Calculated properties

Q: What does r2SCAN+rVV10 with PBEsol's Born charges and ε∞ give for a (101) superlattice of rutile TiO2 and GeO2 (2 and 2 cation planes in turn, stress-free, space group P21/c, the ideal rutile cell's axes, single domain at 0 K and fixed strain) (remark: this method missed its lab check; undoped rutile TiO2 comes out much too soft)?
A: The out-of-plane ε_r between E = ±1 MV/cm is 23.5, the P(1 MV/cm) − P(0) normal to the layers is 1.99 μC cm⁻² and the energy storage density at 1 MV/cm perpendicular to the layers is 0.99 J/cm³.

Task: estimate the transition-state theory with Eckart tunneling on ωB97M-V//ωB97X-D3(BJ) result for the gas-phase silylation NbI5 + SiH2Cl2 → Nb(SiHCl2)I4 + HI (remark: not checked against measurements).
Answer: log10 rate constant (cm3 molecule-1 s-1, 100 °C, high-P limit) -28.6, log10 rate constant (cm3 molecule-1 s-1, 200 °C, high-P limit) -25.9, log10 rate constant (cm3 molecule-1 s-1, 300 °C, high-P limit) -24.1 and log10 rate constant (cm3 molecule-1 s-1, 400 °C, high-P limit) -22.8

Q: What does PBEsol ΔSCF on r2SCAN+rVV10 geometries give for a Cl atom (in CH3Cl3Ta; bonded to Ta; accepting an H bond from O; one of 3 alike) of the adsorbed product of the step O-TaCl4* + AlMe3 → O-TaMeCl3* + AlMe2Cl (earlier: TaCl5 binds at O-H and loses Cl as HCl) on hydroxylated α-cristobalite SiO₂(101) (single silanols, 4.9 OH/nm²) (adsorbate coverage of 0.61 per nm²) (remark: not checked against measurements; the product may have lower forms)?
A: The ΔBE Cl 2p3/2 vs. gaseous TaCl₅ reference averaged over 5 Cl atoms bonded to Ta is -0.99 eV.

Q: What does r²SCAN give for an O atom (bonded to 3 In and 1 Zn; 2.61 Å from the defect) at interstitial H (charge -1; as H on metal; nearest metals In at 1.9 Å, In at 1.9 Å, In at 2.5 Å, In at 3.1 Å and In at 3.4 Å) in amorphous oxide of In and Zn in the atomic ratio 2:1 (remark: such values missed their lab check; a learned potential made the glass; the structure isn't a minimum in HSE06; usually not the lowest form at this charge; includes a lasting rearrangement of the glass)?
A: The ¹⁷O quadrupolar coupling constant C_Q is 3.28 MHz and the quadrupolar asymmetry parameter η_Q is 0.89.

Task: estimate the r2SCAN+rVV10 result for a free-standing 4-cation-layer (0001) slab of hexagonal P-3m1 La₂O₃ (Miller indices referred to a 3.9 × 3.9 × 6.1 Å cell, 2×2 surface cell, 3 NH₃ adsorbed per 53 Å² cell on each surface) (remark: not checked against measurements; sensitive to the arrangement of H).
Answer: magnitude of the vacuum-level step across the film 0.01 eV and shift in bulk-based ionization potential from the bare-slab value (averaged over both surfaces) -1.80 eV

Task: estimate the r²SCAN result for an isolated 0.8 nm thick (101̄0) slab of Pt₂Al₃ (space group No. 164) (7 atomic layers, Al-terminated on both sides, T = 300 K, transport along [0001]) (remark: not checked against measurements).
Answer: ballistic electrical conductance per unit transverse length 2.35 G₀/nm, ballistic electrical conductance divided by cross-section area 0.227 ×10¹⁵ S/m², conductance per unit cross section relative to bulk in the ballistic limit 0.709 and conductivity normalised by its bulk value at the same constant τ 0.596

Q: What does GGA-PBEsol give for KTaO₃ with the perovskite structure ((110) film, -2% biaxial strain, Amm2, pseudocubic a ≤ b, single domain at 0 K, fixed strain) (remark: the same calculation in r2SCAN+rVV10 missed its lab check; a very soft mode makes the permittivity uncertain normal to the film; functionals disagree on whether it's polar; the cell is polar, so this may be a frozen ferroelectric's response; the soft mode is very sensitive to the pseudopotentials)?
A: The lowest principal static dielectric constant is 51.9, the intermediate principal static dielectric constant is 341 and the largest eigenvalue of the static dielectric tensor is 1460.

Task: estimate the harmonic transition-state theory on rev-vdW-DF2 result for the reaction Al(C2H5)(acac)* → Al(acac)* + C2H5* on Al-terminated Ni2Al3(10-11) (acac: acetylacetonate) (remark: this method missed its lab check on barriers; the saddle has no imaginary mode on a rigid slab).
Answer: log10(k_1/s⁻¹), forward step, T = 200 °C 3.6, log10(k_1/s⁻¹), forward step, T = 300 °C 5.0, log10(k_1/s⁻¹), forward step, T = 400 °C 5.9 and log10 of the reverse rate constant in s⁻¹ at 300 °C, per site at unit coverages 7.0